Calculated properties

Al3NbTa2Ti3W3 (Cmm2) / HSE / atomic volume 16.4 Å3/atom
rubidium palladium fluoride Rb2PdF5 (P4/mmm), -1.2% equibiaxial strain in (100) / r²SCAN+SOC / atomic volume 19.0 Å3/atom